Relaxed structures from a DFT study of an adatom of Cl on free-standing monolayer WSe2 (2H) under 2% biaxial compression

They can include metastable forms and reference structures, such as a clean host or a free molecule. Learned potentials proposed many of the starting structures, and made any amorphous part.

A slab (ClSe72W36, charge +2, net moment 1 μB), relaxed in r2SCAN+rVV10:
109
Lattice="19.3992 0 0 -9.6996 16.8002 0 0 0 19" pbc="T T F"
Se 3.248 1.864 6.808
Se 6.47 1.866 6.809
Se 9.698 1.869 6.805
Se 12.93 1.867 6.806
Se 16.153 1.863 6.806
Se -1.619 4.679 6.805
Se 1.621 4.678 6.805
Se 4.848 4.667 6.816
Se 8.084 4.668 6.806
Se 11.315 4.666 6.804
Se 14.55 4.668 6.815
Se -3.236 7.469 6.807
Se -0.001 7.467 6.817
Se 3.238 7.47 6.809
Se 6.467 7.465 6.805
Se 9.698 7.469 6.803
Se 12.934 7.467 6.804
Se -4.851 10.268 6.805
Se -1.615 10.268 6.806
Se 1.616 10.266 6.805
Se 4.849 10.268 6.806
Se 8.086 10.267 6.805
Se 11.315 10.265 6.806
Se -6.463 13.064 6.81
Se -3.234 13.066 6.807
Se -0.001 13.069 6.806
Se 3.235 13.067 6.805
Se 6.465 13.062 6.81
Se 9.699 13.069 6.815
Se -8.074 15.855 6.808
Se -4.851 15.869 6.816
Se -1.616 15.868 6.808
Se 1.616 15.866 6.807
Se 4.85 15.869 6.816
Se 8.076 15.856 6.806
Se 0 1.867 6.869
W 3.23 0.001 8.51
W 6.47 0 8.502
W 9.701 0.004 8.497
W 12.927 0.004 8.5
W 16.172 -0.001 8.508
W 1.683 2.838 8.512
W 4.862 2.797 8.506
W 8.083 2.801 8.498
W 11.316 2.799 8.497
W 14.541 2.794 8.504
W 17.715 2.839 8.511
W -3.229 5.61 8.504
W 0.002 5.595 8.508
W 3.229 5.61 8.506
W 6.47 5.601 8.5
W 9.701 5.604 8.496
W 12.926 5.603 8.498
W -4.851 8.403 8.497
W -1.625 8.403 8.5
W 1.623 8.403 8.501
W 4.855 8.404 8.498
W 8.081 8.4 8.496
W 11.317 8.397 8.496
W -3.232 11.198 8.498
W 0.002 11.203 8.497
W 3.23 11.201 8.497
W 6.468 11.193 8.498
W 9.7 11.2 8.5
W 12.931 11.196 8.498
W -8.074 13.992 8.507
W -4.847 13.999 8.502
W -1.619 14 8.498
W 1.618 13.997 8.497
W 4.849 13.998 8.5
W 8.074 13.996 8.506
W 9.7 16.725 8.512
Se 0 1.868 10.009
Se 3.266 1.861 10.209
Se 6.48 1.865 10.196
Se 9.699 1.868 10.189
Se 12.921 1.866 10.195
Se 16.135 1.86 10.208
Se -1.626 4.696 10.21
Se 1.627 4.695 10.211
Se 4.857 4.673 10.192
Se 8.088 4.669 10.189
Se 11.313 4.667 10.188
Se 14.541 4.672 10.189
Se -3.24 7.477 10.194
Se -0.001 7.477 10.19
Se 3.241 7.479 10.194
Se 6.469 7.468 10.19
Se 9.699 7.468 10.187
Se 12.932 7.469 10.189
Se -4.85 10.268 10.189
Se -1.615 10.271 10.19
Se 1.616 10.27 10.191
Se 4.848 10.269 10.189
Se 8.085 10.263 10.19
Se 11.316 10.262 10.189
Se -6.457 13.056 10.194
Se -3.231 13.064 10.191
Se -0.001 13.068 10.188
Se 3.232 13.065 10.191
Se 6.458 13.055 10.193
Se 9.699 13.059 10.194
Se -8.063 15.841 10.209
Se 8.064 15.843 10.21
Se -4.842 15.864 10.194
Se -1.612 15.866 10.19
Se 1.614 15.864 10.189
Se 4.841 15.864 10.191
Cl 0.003 1.866 12.197

A slab (ClSe72W36, charge +1), relaxed in r2SCAN+rVV10:
109
Lattice="19.3992 0 0 -9.6996 16.8002 0 0 0 19" pbc="T T F"
Se 0.005 1.88 6.798
Se 3.233 1.866 6.806
Se 6.467 1.868 6.796
Se 9.7 1.868 6.796
Se 12.934 1.866 6.807
Se 16.162 1.879 6.798
Se -1.616 4.667 6.807
Se 1.619 4.671 6.799
Se 4.851 4.666 6.796
Se 8.083 4.667 6.795
Se 11.315 4.666 6.796
Se 14.547 4.671 6.799
Se -3.233 7.467 6.797
Se 0 7.467 6.798
Se 3.234 7.466 6.797
Se 6.468 7.466 6.796
Se 9.699 7.466 6.796
Se 12.933 7.466 6.798
Se -4.849 10.266 6.798
Se -1.616 10.267 6.798
Se 1.617 10.266 6.798
Se 4.848 10.262 6.8
Se 8.083 10.267 6.807
Se 11.319 10.262 6.8
Se -6.466 13.067 6.807
Se -3.233 13.066 6.798
Se 0 13.066 6.798
Se 3.234 13.067 6.807
Se 6.458 13.056 6.799
Se 9.709 13.056 6.799
Se -8.069 15.864 6.798
Se -4.844 15.866 6.799
Se -1.616 15.867 6.797
Se 1.612 15.867 6.8
Se 4.837 15.864 6.799
Se 8.083 15.867 6.854
W 0.063 0.036 8.501
W 6.469 0.002 8.488
W 9.698 0.002 8.488
W 16.104 0.036 8.502
W -1.616 2.797 8.498
W 1.617 2.812 8.495
W 4.854 2.802 8.489
W 8.083 2.8 8.486
W 11.313 2.802 8.489
W 14.549 2.812 8.495
W 0.005 5.603 8.491
W 3.237 5.601 8.488
W 6.467 5.6 8.486
W 9.699 5.6 8.486
W 12.93 5.601 8.488
W 16.162 5.603 8.491
W -4.849 8.4 8.488
W -1.616 8.4 8.487
W 1.617 8.4 8.488
W 4.851 8.397 8.488
W 8.083 8.396 8.489
W 11.315 8.397 8.488
W -3.233 11.2 8.488
W 0.001 11.2 8.488
W 3.233 11.195 8.491
W 6.456 11.194 8.496
W 9.71 11.194 8.496
W 12.934 11.195 8.491
W 8.083 13.929 8.502
W -8.085 14.001 8.498
W -4.845 14.002 8.491
W -1.616 14 8.488
W 1.612 14.002 8.491
W 4.852 14.001 8.499
W -6.455 16.794 8.495
W 3.223 16.794 8.496
Se 8.084 15.867 9.997
Se 0.012 1.897 10.196
Se 3.241 1.871 10.18
Se 6.47 1.868 10.178
Se 9.697 1.868 10.178
Se 12.925 1.871 10.181
Se 16.155 1.897 10.196
Se -1.616 4.676 10.18
Se 1.623 4.679 10.183
Se 4.853 4.668 10.178
Se 8.083 4.666 10.176
Se 11.313 4.668 10.178
Se 14.544 4.679 10.183
Se -3.233 7.47 10.179
Se 0 7.47 10.179
Se 3.234 7.466 10.177
Se 6.467 7.463 10.178
Se 9.7 7.463 10.179
Se 12.933 7.466 10.178
Se -4.846 10.265 10.179
Se -1.616 10.266 10.177
Se 1.614 10.265 10.179
Se 4.842 10.255 10.184
Se 8.083 10.257 10.181
Se 11.325 10.255 10.184
Se 6.446 13.042 10.197
Se 9.721 13.042 10.197
Se -6.458 13.062 10.181
Se -3.23 13.065 10.179
Se -0.003 13.065 10.179
Se 3.225 13.062 10.181
Se -8.051 15.861 10.196
Se -4.835 15.866 10.183
Se -1.616 15.867 10.178
Se 1.603 15.865 10.184
Se 4.818 15.861 10.197
Cl 8.09 15.873 12.205

A slab (ClSe72W36, charge +1), relaxed in r2SCAN+rVV10:
109
Lattice="19.3992 0 0 -9.6996 16.8002 0 0 0 19" pbc="T T F"
Se -0.007 1.862 6.646
Se 3.238 1.865 6.633
Se 6.471 1.864 6.643
Se 9.697 1.864 6.643
Se 12.929 1.865 6.633
Se 16.175 1.862 6.646
Se -1.616 4.662 6.65
Se 1.618 4.671 6.633
Se 4.851 4.667 6.642
Se 8.084 4.667 6.639
Se 11.316 4.667 6.642
Se 14.55 4.671 6.633
Se 3.233 7.471 6.643
Se 6.468 7.466 6.639
Se 9.7 7.466 6.639
Se 12.934 7.471 6.643
Se -4.849 10.267 6.649
Se -1.616 10.27 6.65
Se 1.617 10.267 6.649
Se 4.846 10.265 6.643
Se 8.084 10.266 6.642
Se 11.321 10.265 6.642
Se -3.229 13.065 6.65
Se -0.002 13.065 6.65
Se 6.463 13.064 6.633
Se 9.704 13.064 6.633
Se -8.087 15.869 6.65
Se -1.616 15.866 6.649
Se 4.855 15.869 6.65
Se 8.084 15.876 6.646
Se -3.229 7.464 6.652
Se -0.003 7.464 6.652
Se -6.466 13.071 6.652
Se 3.234 13.071 6.652
Se -4.853 15.865 6.652
Se 1.621 15.865 6.652
W -0.003 0.002 8.348
W 3.224 0.006 8.338
W 6.465 0.001 8.338
W 9.702 0.001 8.338
W 12.943 0.006 8.338
W 16.17 0.002 8.348
W -1.616 2.796 8.348
W 1.624 2.804 8.313
W 4.852 2.795 8.33
W 8.084 2.803 8.333
W 11.316 2.795 8.329
W 14.543 2.804 8.313
W 0.001 5.589 8.338
W 3.23 5.603 8.329
W 6.468 5.6 8.33
W 9.699 5.6 8.33
W 12.937 5.603 8.329
W 16.166 5.589 8.338
W -4.849 8.398 8.338
W -1.616 8.406 8.34
W 1.617 8.398 8.338
W 4.853 8.398 8.333
W 8.084 8.399 8.33
W 11.314 8.398 8.333
W -6.468 11.201 8.338
W -3.234 11.199 8.342
W 0.003 11.199 8.342
W 3.236 11.201 8.338
W 6.462 11.202 8.329
W 9.705 11.202 8.329
W -4.844 13.997 8.34
W -1.616 14.002 8.342
W 1.612 13.997 8.34
W 4.861 14.005 8.338
W 8.084 13.992 8.312
W 11.307 14.005 8.338
Se 0.005 1.869 10.035
Se 3.227 1.875 10.021
Se 6.467 1.869 10.025
Se 9.7 1.869 10.025
Se 12.94 1.875 10.021
Se 16.162 1.869 10.035
Se -1.616 4.665 10.038
Se 1.621 4.657 10.021
Se 4.85 4.666 10.016
Se 8.084 4.67 10.023
Se 11.318 4.666 10.016
Se 14.546 4.657 10.021
Se -3.233 7.461 10.026
Se 0.001 7.461 10.026
Se 3.236 7.465 10.025
Se 6.47 7.465 10.023
Se 9.698 7.465 10.023
Se 12.931 7.465 10.025
Se -4.853 10.265 10.029
Se -1.616 10.268 10.034
Se 1.621 10.265 10.03
Se 4.853 10.265 10.025
Se 8.084 10.268 10.016
Se 11.314 10.265 10.025
Se -6.471 13.069 10.026
Se -3.231 13.066 10.034
Se -0.001 13.066 10.034
Se 3.239 13.069 10.026
Se 6.478 13.068 10.021
Se 9.69 13.068 10.021
Se -8.084 15.867 10.038
Se -4.854 15.87 10.026
Se -1.616 15.871 10.03
Se 1.622 15.87 10.026
Se 4.852 15.867 10.038
Se 8.084 15.862 10.035
Cl 17.784 0.933 12.367

A slab (ClSe72W36, net moment 1 μB), relaxed in r2SCAN+rVV10:
109
Lattice="19.3992 0 0 -9.6996 16.8002 0 0 0 19" pbc="T T F"
Se -0.005 1.863 6.582
Se 3.236 1.864 6.574
Se 6.468 1.865 6.579
Se 9.699 1.865 6.579
Se 12.932 1.864 6.575
Se 16.172 1.863 6.583
Se -1.616 4.661 6.586
Se 1.616 4.67 6.574
Se 4.85 4.667 6.578
Se 8.084 4.666 6.577
Se 11.317 4.667 6.579
Se 14.551 4.67 6.575
Se -3.23 7.465 6.586
Se -0.002 7.465 6.586
Se 3.233 7.469 6.579
Se 6.467 7.467 6.577
Se 9.701 7.467 6.577
Se 12.935 7.469 6.579
Se -4.848 10.267 6.584
Se -1.616 10.268 6.585
Se 1.616 10.267 6.584
Se 4.848 10.267 6.579
Se 8.084 10.267 6.579
Se 11.319 10.267 6.579
Se -6.467 13.07 6.586
Se -3.232 13.066 6.585
Se -0.001 13.066 6.585
Se 3.234 13.07 6.586
Se 6.464 13.067 6.574
Se 9.703 13.067 6.574
Se -8.087 15.87 6.586
Se -4.852 15.866 6.586
Se -1.616 15.866 6.584
Se 1.62 15.866 6.586
Se 4.855 15.87 6.586
Se 8.084 15.874 6.583
W 3.227 0.002 8.273
W 6.466 0.001 8.272
W 9.701 0.001 8.272
W 12.939 0.002 8.273
W 16.171 0.003 8.282
W 19.395 0.004 8.282
W 1.621 2.802 8.256
W 4.85 2.797 8.266
W 8.084 2.801 8.268
W 11.317 2.797 8.266
W 14.546 2.802 8.257
W 17.784 2.794 8.282
W -3.231 5.594 8.273
W -0.001 5.593 8.273
W 3.231 5.601 8.266
W 6.468 5.6 8.266
W 9.7 5.6 8.266
W 12.936 5.601 8.266
W -4.849 8.399 8.272
W -1.616 8.403 8.274
W 1.617 8.399 8.272
W 4.851 8.4 8.268
W 8.084 8.4 8.266
W 11.316 8.4 8.268
W -6.467 11.201 8.272
W -3.233 11.2 8.275
W 0.001 11.2 8.275
W 3.235 11.201 8.272
W 6.465 11.202 8.266
W 9.703 11.202 8.266
W -8.087 14.005 8.273
W -4.847 13.999 8.274
W -1.616 14.001 8.275
W 1.615 13.999 8.274
W 4.855 14.004 8.273
W 8.083 13.996 8.257
Se 0.004 1.869 9.97
Se 3.228 1.872 9.957
Se 6.466 1.869 9.958
Se 9.701 1.869 9.959
Se 12.938 1.871 9.957
Se 16.163 1.869 9.969
Se -1.616 4.663 9.97
Se 1.619 4.66 9.957
Se 4.85 4.666 9.953
Se 8.084 4.668 9.957
Se 11.318 4.666 9.954
Se 14.548 4.66 9.957
Se -3.233 7.463 9.961
Se 0.001 7.463 9.961
Se 3.235 7.465 9.959
Se 6.468 7.466 9.957
Se 9.699 7.466 9.957
Se 12.932 7.465 9.959
Se -4.851 10.266 9.962
Se -1.616 10.267 9.965
Se 1.619 10.266 9.962
Se 4.853 10.267 9.959
Se 8.084 10.268 9.954
Se 11.315 10.267 9.959
Se -6.469 13.068 9.961
Se -3.233 13.067 9.965
Se 0 13.067 9.965
Se 3.237 13.068 9.961
Se 6.473 13.069 9.957
Se 9.694 13.069 9.957
Se -8.085 15.869 9.97
Se -4.852 15.869 9.961
Se -1.616 15.869 9.962
Se 1.62 15.869 9.961
Se 4.853 15.869 9.97
Se 8.084 15.863 9.969
Cl 17.789 0.94 12.426

A slab (ClSe72W36, charge +1), relaxed in HSE06:
109
Lattice="19.3288 0 0 -9.6644 16.7392 0 0 0 19" pbc="T T F"
Se 3.226 1.858 6.646
Se 12.882 1.858 6.647
Se 1.611 4.654 6.647
Se 8.054 4.65 6.65
Se 14.496 4.654 6.646
Se 6.444 7.439 6.65
Se 9.664 7.439 6.65
Se 6.439 13.017 6.647
Se 9.668 13.017 6.647
Se -0.009 1.854 6.666
Se 6.447 1.857 6.654
Se 9.661 1.857 6.654
Se 16.117 1.854 6.666
Se -1.611 4.643 6.664
Se 4.833 4.65 6.655
Se 11.275 4.65 6.655
Se -3.219 7.437 6.665
Se -0.003 7.437 6.665
Se 3.221 7.444 6.654
Se 12.886 7.444 6.654
Se -4.832 10.23 6.661
Se -1.611 10.233 6.661
Se 1.61 10.23 6.661
Se 4.828 10.228 6.654
Se 8.054 10.229 6.655
Se 11.279 10.228 6.654
Se -6.444 13.023 6.665
Se -3.218 13.017 6.661
Se -0.003 13.017 6.661
Se 3.223 13.023 6.665
Se -8.059 15.812 6.664
Se -4.836 15.808 6.665
Se -1.611 15.808 6.661
Se 1.615 15.808 6.665
Se 4.838 15.812 6.664
Se 8.054 15.82 6.667
W 3.21 0.006 8.348
W 6.442 0.002 8.346
W 9.665 0.002 8.346
W 12.897 0.005 8.348
W 1.62 2.795 8.323
W 4.834 2.784 8.338
W 8.054 2.793 8.34
W 11.273 2.784 8.338
W 14.488 2.795 8.323
W -0.001 5.567 8.348
W 3.217 5.584 8.338
W 6.445 5.58 8.337
W 9.663 5.58 8.337
W 12.89 5.584 8.338
W 16.108 5.567 8.348
W -1.611 8.377 8.348
W 1.612 8.368 8.346
W 4.835 8.368 8.341
W 8.054 8.368 8.337
W 11.272 8.368 8.341
W 14.495 8.368 8.346
W -3.223 11.159 8.349
W 0.002 11.158 8.349
W 3.223 11.159 8.346
W 6.437 11.161 8.338
W 9.67 11.161 8.338
W 12.884 11.159 8.346
W -4.826 13.945 8.348
W 1.605 13.946 8.348
W 8.053 13.938 8.323
W -1.611 13.951 8.349
W 4.843 13.956 8.348
W 11.265 13.956 8.348
W 0 0.001 8.364
W 16.108 0 8.364
W -1.611 2.789 8.364
Se 0.004 1.862 10.047
Se 3.216 1.869 10.027
Se 6.444 1.863 10.029
Se 9.664 1.863 10.029
Se 12.891 1.869 10.027
Se 16.103 1.862 10.047
Se 1.616 4.64 10.027
Se 4.832 4.65 10.02
Se 11.275 4.65 10.02
Se 14.491 4.641 10.027
Se -1.611 4.653 10.047
Se 8.054 4.653 10.027
Se -3.223 7.435 10.03
Se 0.001 7.435 10.03
Se 3.225 7.439 10.029
Se 6.446 7.438 10.027
Se 9.661 7.438 10.027
Se 12.883 7.439 10.029
Se -4.835 10.228 10.033
Se -1.611 10.232 10.038
Se 1.614 10.227 10.034
Se 4.834 10.227 10.029
Se 8.054 10.229 10.02
Se 11.273 10.227 10.029
Se -6.447 13.02 10.03
Se -3.219 13.018 10.038
Se -0.002 13.018 10.038
Se 3.226 13.02 10.03
Se 6.453 13.019 10.028
Se 9.654 13.019 10.028
Se -8.051 15.808 10.047
Se -4.835 15.812 10.03
Se -1.611 15.813 10.033
Se 1.614 15.812 10.03
Se 4.83 15.808 10.047
Se 8.054 15.804 10.046
Cl 17.72 0.934 12.354

A slab (ClSe72W36, charge +1), relaxed in HSE06:
109
Lattice="19.3288 0 0 -9.6644 16.7392 0 0 0 19" pbc="T T F"
Se 0.005 1.871 6.819
Se 3.221 1.859 6.823
Se 6.443 1.861 6.811
Se 9.665 1.861 6.811
Se 12.887 1.859 6.823
Se 16.103 1.871 6.819
Se -1.61 4.648 6.825
Se 4.833 4.65 6.811
Se 8.054 4.65 6.81
Se 11.275 4.649 6.811
Se 1.613 4.654 6.816
Se 14.495 4.654 6.816
Se -3.221 7.44 6.813
Se 0 7.44 6.813
Se 3.222 7.44 6.812
Se 6.444 7.439 6.811
Se 9.664 7.439 6.811
Se 12.886 7.44 6.812
Se -4.832 10.23 6.813
Se -1.61 10.23 6.813
Se 1.611 10.23 6.813
Se 4.831 10.226 6.816
Se 8.054 10.231 6.823
Se 11.277 10.226 6.816
Se -6.444 13.021 6.825
Se -3.221 13.02 6.813
Se 0.001 13.02 6.813
Se 3.224 13.021 6.825
Se 6.436 13.01 6.819
Se 9.672 13.01 6.819
Se -8.041 15.808 6.819
Se -4.827 15.81 6.816
Se -1.61 15.81 6.812
Se 1.607 15.81 6.816
Se 4.82 15.808 6.819
Se 8.054 15.809 6.889
W 0.066 0.038 8.523
W 6.446 0.003 8.5
W 9.662 0.003 8.5
W 16.042 0.038 8.523
W -1.61 2.787 8.515
W 1.612 2.802 8.51
W 4.837 2.792 8.501
W 8.054 2.791 8.497
W 11.271 2.792 8.501
W 14.496 2.802 8.509
W 0.005 5.583 8.503
W 3.225 5.581 8.5
W 6.444 5.58 8.497
W 9.664 5.58 8.497
W 12.883 5.581 8.499
W 16.103 5.583 8.503
W -4.832 8.37 8.499
W -1.61 8.37 8.499
W 1.611 8.37 8.499
W 4.833 8.366 8.5
W 8.054 8.365 8.501
W 11.275 8.366 8.499
W -3.221 11.16 8.499
W 0.001 11.16 8.499
W 3.221 11.154 8.503
W 6.433 11.153 8.51
W 9.675 11.153 8.51
W 12.887 11.154 8.503
W -1.61 13.949 8.499
W 8.054 13.874 8.523
W -8.056 13.951 8.515
W -4.827 13.952 8.503
W 1.606 13.952 8.503
W 4.835 13.951 8.515
W -6.432 16.734 8.51
W 3.211 16.734 8.51
Se 8.054 15.809 10.019
Se 0.014 1.895 10.21
Se 3.232 1.866 10.19
Se 6.447 1.862 10.186
Se 9.661 1.862 10.186
Se 12.876 1.866 10.19
Se 16.094 1.895 10.21
Se 8.054 4.65 10.183
Se -1.61 4.662 10.19
Se 1.618 4.665 10.192
Se 4.836 4.652 10.186
Se 11.272 4.652 10.186
Se 14.49 4.664 10.192
Se -3.221 7.444 10.187
Se 0 7.444 10.187
Se 3.222 7.44 10.185
Se 6.443 7.435 10.186
Se 9.665 7.435 10.186
Se 12.886 7.44 10.185
Se -4.828 10.227 10.187
Se -1.61 10.23 10.184
Se 1.607 10.228 10.187
Se 4.824 10.216 10.192
Se 8.054 10.218 10.19
Se 11.284 10.216 10.192
Se -6.432 13.014 10.19
Se -3.217 13.017 10.187
Se -0.004 13.017 10.187
Se 3.212 13.014 10.19
Se 6.419 12.99 10.211
Se 9.689 12.99 10.211
Se -8.016 15.803 10.211
Se -4.816 15.808 10.192
Se -1.61 15.809 10.185
Se 1.595 15.808 10.192
Se 4.795 15.804 10.211
Cl 8.053 15.808 12.19

A slab (ClSe72W36, net moment 1 μB), relaxed in HSE06:
109
Lattice="19.3288 0 0 -9.6644 16.7392 0 0 0 19" pbc="T T F"
Se -0.005 1.857 6.575
Se 3.224 1.857 6.566
Se 6.445 1.858 6.571
Se 9.663 1.858 6.571
Se 12.884 1.857 6.567
Se 16.113 1.857 6.576
Se -1.611 4.645 6.577
Se 4.833 4.65 6.57
Se 8.054 4.649 6.569
Se 11.275 4.65 6.571
Se 1.61 4.652 6.566
Se 14.497 4.652 6.567
Se -3.22 7.438 6.577
Se -0.002 7.438 6.577
Se 3.221 7.442 6.571
Se 6.443 7.44 6.569
Se 9.665 7.439 6.569
Se 12.887 7.442 6.571
Se -4.831 10.23 6.576
Se -1.611 10.231 6.576
Se 1.61 10.23 6.576
Se 4.83 10.229 6.571
Se 8.054 10.229 6.57
Se 11.277 10.229 6.571
Se -6.443 13.021 6.577
Se -3.22 13.018 6.576
Se -0.001 13.019 6.576
Se 3.222 13.021 6.577
Se 6.44 13.019 6.567
Se 9.667 13.018 6.566
Se -8.058 15.811 6.577
Se -4.834 15.808 6.577
Se -1.61 15.808 6.576
Se 1.613 15.808 6.577
Se 4.837 15.812 6.577
Se 8.054 15.815 6.575
W 1.616 2.793 8.245
W 14.491 2.793 8.246
W 8.054 13.943 8.246
W 3.215 0.001 8.26
W 6.443 0.001 8.26
W 9.665 0.001 8.26
W 12.892 0.001 8.261
W 16.111 0.002 8.269
W 19.326 0.002 8.269
W 4.833 2.787 8.254
W 8.054 2.79 8.256
W 11.275 2.787 8.255
W 17.718 2.785 8.27
W -3.22 5.573 8.261
W -0.002 5.573 8.26
W 3.219 5.581 8.254
W 6.444 5.58 8.254
W 9.664 5.58 8.255
W 12.888 5.581 8.255
W -4.833 8.369 8.26
W -1.611 8.372 8.262
W 1.611 8.369 8.26
W 4.833 8.369 8.256
W 8.054 8.368 8.255
W 11.274 8.369 8.257
W -6.444 11.159 8.26
W -3.222 11.159 8.262
W 0 11.159 8.263
W 3.222 11.159 8.26
W 6.441 11.16 8.254
W 9.667 11.16 8.254
W -4.83 13.948 8.261
W -1.611 13.949 8.262
W 1.609 13.948 8.262
W -8.058 13.954 8.26
W 4.837 13.954 8.261
Se 3.218 1.864 9.941
Se 6.442 1.862 9.943
Se 9.665 1.862 9.943
Se 12.89 1.864 9.942
Se 1.613 4.644 9.941
Se 4.832 4.649 9.938
Se 11.275 4.649 9.938
Se 14.495 4.644 9.942
Se 8.054 4.651 9.941
Se -3.222 7.436 9.945
Se 0.001 7.436 9.945
Se 3.223 7.438 9.943
Se 6.444 7.439 9.941
Se 9.663 7.439 9.942
Se 12.884 7.438 9.943
Se -4.834 10.228 9.946
Se -1.611 10.23 9.949
Se 1.612 10.228 9.946
Se 4.834 10.229 9.943
Se 8.054 10.23 9.938
Se 11.273 10.229 9.943
Se -6.446 13.02 9.945
Se -3.221 13.019 9.949
Se 0 13.019 9.949
Se 3.225 13.02 9.945
Se 6.449 13.02 9.941
Se 9.659 13.02 9.941
Se -4.834 15.811 9.944
Se -1.611 15.811 9.946
Se 1.613 15.811 9.945
Se 0.003 1.861 9.952
Se 16.105 1.861 9.952
Se -1.611 4.649 9.954
Se -8.054 15.809 9.953
Se 4.833 15.809 9.954
Se 8.054 15.805 9.952
Cl 17.728 0.942 12.434

A slab (ClSe72W36, charge -1), relaxed in r2SCAN+rVV10:
109
Lattice="19.3992 0 0 -9.6996 16.8002 0 0 0 19" pbc="T T F"
Se 3.231 1.866 6.544
Se 6.466 1.866 6.546
Se 9.701 1.866 6.547
Se 12.936 1.865 6.545
Se 16.172 1.866 6.543
Se -1.614 4.664 6.549
Se 4.849 4.667 6.548
Se 8.083 4.668 6.548
Se 11.318 4.668 6.548
Se 14.552 4.668 6.547
Se -3.232 7.468 6.55
Se 6.465 7.468 6.55
Se 9.7 7.469 6.549
Se 12.935 7.469 6.549
Se 8.08 10.27 6.548
Se 11.318 10.27 6.547
Se -8.09 15.86 6.55
Se -4.851 15.862 6.546
Se -1.616 15.865 6.548
Se 1.618 15.864 6.548
Se 4.853 15.861 6.545
Se 8.092 15.86 6.549
Se 0.002 1.856 6.554
Se 1.615 4.663 6.55
Se 0 7.466 6.551
Se 3.233 7.467 6.551
Se -4.852 10.271 6.553
Se -1.617 10.268 6.552
Se 1.617 10.267 6.552
Se 4.85 10.27 6.554
Se -6.475 13.071 6.557
Se -3.237 13.066 6.552
Se 0 13.066 6.551
Se 3.237 13.066 6.552
Se 6.475 13.07 6.557
Se 9.699 13.074 6.552
W 6.466 -0.002 8.233
W 9.701 -0.001 8.235
W 12.936 -0.002 8.233
W -1.614 2.797 8.237
W 1.617 2.796 8.238
W 4.848 2.798 8.233
W 8.083 2.8 8.234
W 11.319 2.8 8.234
W 14.554 2.799 8.232
W -3.231 5.6 8.236
W 0 5.599 8.238
W 3.232 5.599 8.237
W 6.466 5.6 8.237
W 9.701 5.601 8.235
W 12.935 5.601 8.236
W -4.849 8.402 8.238
W -1.616 8.4 8.239
W 1.616 8.4 8.24
W 4.849 8.401 8.239
W 8.082 8.402 8.236
W 11.317 8.403 8.236
W -6.469 11.203 8.241
W -3.233 11.201 8.24
W 0 11.2 8.24
W 3.233 11.2 8.241
W 6.468 11.201 8.241
W 9.699 11.206 8.229
W -4.853 14 8.24
W -1.618 13.999 8.238
W 1.618 13.999 8.238
W 4.853 14 8.24
W -6.472 16.797 8.227
W 6.474 16.796 8.226
W 8.092 14.005 8.253
W 11.306 14.005 8.253
W 9.7 16.788 8.251
Se 0.001 1.86 9.932
Se 3.232 1.857 9.922
Se 6.465 1.865 9.921
Se 9.702 1.867 9.922
Se 12.938 1.865 9.92
Se 16.17 1.858 9.921
Se -1.616 4.662 9.925
Se 1.616 4.662 9.926
Se 4.849 4.663 9.924
Se 8.084 4.666 9.923
Se 11.318 4.666 9.923
Se 14.552 4.664 9.922
Se -3.234 7.466 9.926
Se 0 7.465 9.927
Se 3.233 7.465 9.927
Se 6.468 7.467 9.926
Se 9.7 7.469 9.923
Se 12.932 7.469 9.925
Se -4.852 10.269 9.928
Se -1.617 10.267 9.928
Se 1.616 10.266 9.929
Se 4.851 10.268 9.929
Se 8.088 10.272 9.926
Se 11.31 10.272 9.925
Se -6.473 13.07 9.936
Se -3.236 13.069 9.928
Se 0 13.068 9.926
Se 3.236 13.069 9.928
Se 6.472 13.07 9.935
Se -8.083 15.867 9.949
Se -4.857 15.87 9.922
Se -1.618 15.868 9.924
Se 1.621 15.868 9.924
Se 4.86 15.869 9.922
Se 8.084 15.866 9.949
Se 9.699 13.067 9.951
Cl 9.693 14.944 12.457
